Compound	Space group	Functional	Remark	Energy relative to the I-42d order [meV/atom]
AgZnTe2	Amm2	DFT (LDA)	doubtful: it includes the strain energy of another functional's geometry	-5.113
CuAlSe2	Pmn21	DFT (r2SCAN)	-	85.57
CuAlS2 (copper aluminum disulfide)	#8	DFT-PBEsol	-	104.8
AgAlS2 (silver aluminum sulfide)	#39	DFT (r2SCAN)	doubtful: it includes the strain energy of another functional's geometry	70.26
CuAu-ordered silver indium selenide	-	hybrid DFT (HSE06)	doubtful: it includes the strain energy of another functional's geometry	11.73
Hf2Pt2GaBi	#8	DFT-PBEsol	-	-5.706
CdGeP2 (cadmium germanium phosphide)	#8	RPA@r²SCAN	doubtful: it includes the strain energy of another functional's geometry	194.0
MgHgTe2	Aem2	DFT (LDA)	-	-2.081
ZnGeAs2 (zinc germanium arsenide)	#39	PET-OMAD-S (machine-learned potential)	-	21.68
ordered Cd0.5Zn0.5Te	#25	vdW-DF-C09	doubtful: it includes the strain energy of another functional's geometry	6.952
LiAlO2 (lithium aluminate)	#8	vdW-DF-C09	doubtful: it includes the strain energy of another functional's geometry	131.4
LiGaS2 (lithium thiogallate)	#115	hybrid DFT (HSE06)	doubtful: it includes the strain energy of another functional's geometry	25.18